| compound | symmetry | theory | remark | result |
|---|---|---|---|---|
| C3 Ce2 Mn2 | C2/m | r²SCAN | - | ωp 0.96 eV; r.m.s. Fermi speed 1.02 ×10⁵ m/s; ρ·λ 59.6 ×10⁻¹⁶ Ω m²; ħω_p,min 0.81 eV; maximum plasma frequency 1.04 eV; resistivity scaling figure of merit ρλ for the best axis 52.6 ×10⁻¹⁶ Ω m² |
| Cr1 K1 O12 P4 | C2/m | r2SCAN+U | - | mean atomic volume 15 Å³/atom |
| monoclinic trilead bis(orthophosphate) | - | r2SCAN+rVV10 | - | principal EFG component Vzz at the P site 0.68 ×10²¹ V/m²; EFG asymmetry (P) 0.61 |
| BaMg2Ga2 | I4/mmm | r²SCAN | - | g(EF) 0.43 per eV per atom |
| Ir1 Sb1 Y1 | P-62m | r²SCAN | metallic, and in good metals electrons carry most of the heat | Pugh's ratio B/G 2.23; longitudinal speed of sound 4.45 km/s; shear-wave speed cs 2.36 km/s; Debye-averaged speed of sound 2.64 km/s; Debye temperature (ΘD) 284 K; minimum lattice thermal conductivity 0.67 W m⁻¹ K⁻¹ |
| Li4PmTm3Te8 | R-3m | r2SCAN+rVV10 | - | in-plane (ab) electron effective mass 0.39 mₑ; electron effective mass along the c axis 0.54 mₑ |
| rhombohedral tetraaluminium tricarbide | - | r²SCAN | - | stiffness coefficient c11 348 GPa; stiffness coefficient c12 119 GPa; stiffness coefficient c13 54.9 GPa; stiffness coefficient c33 389 GPa; stiffness coefficient c44 116 GPa; stiffness coefficient c14 -14.8 GPa |
| As2 Te1 Y3 | P-3m1 | r2SCAN+rVV10 | - | formation energy from the elements -1.8 eV per atom |
| Br1 Cr1 O3 Sr2 | P4/nmm | r2SCAN+U+rVV10 | - | mean atomic volume 16 Å³/atom |
| Be1 F6 K1 Y1 | P21/m | r²SCAN | - | mean atomic volume 13 Å³/atom |
| Cu1 Er2 K1 Se4 | Cmcm | r²SCAN | - | stiffness coefficient c11 111 GPa; stiffness coefficient c12 31.1 GPa; stiffness coefficient c13 24.3 GPa; stiffness coefficient c22 75.2 GPa; stiffness coefficient c23 34.7 GPa; stiffness coefficient c33 94.8 GPa |
| Ac3 K4 O8 Y1 | R-3m | r2SCAN + spin-orbit coupling | - | spin-orbit-induced spin splitting in the valence band 0.00 meV; k-linear spin-splitting coefficient of the valence band 0.00 eV Å; spin splitting ΔCB 0.00 meV; conduction-band spin-splitting constant α 0.00 eV Å |
| O9 Sn1 V3 | Cc | r2SCAN+U | - | conduction-band effective mass along b 1.2 mₑ; electron effective mass in a direction tilted 11 degrees from the perpendicular to the ab plane 1.3 mₑ; electron m* at 11° relative to the a axis 3.5 mₑ |
| O1 S2 Yb2 | P21/c | r²SCAN | - | magnitude of the Yb spin magnetic moment with spin-orbit coupling 0.72 Bohr magnetons; magnitude of the S spin magnetic moment with spin-orbit coupling 0.12 Bohr magnetons; net spin moment with SOC 1.80 μB per formula unit |
| Ca3 Cu4 Ge4 | Immm | r²SCAN | - | Cu 3d orbital occupancy per atom 9.7; occupied Cu 3d band centre relative to EF -3.29 eV; Ge 4s orbital occupancy per atom 1.6; occupied Ge 4s band centre relative to EF -8.65 eV; Ge 4p orbital occupancy per atom 3.7; occupied Ge 4p band centre relative to EF -2.61 eV |
| F12 Ru1 Tl2 Zn3 | R-3m | r²SCAN | - | principal EFG component Vzz at the Ru site -24.5 ×10²¹ V/m²; EFG asymmetry (Ru) 0.00; Ru NQCC (absolute value) 272 MHz; highest ν_NQR(Ru) 81.7 MHz |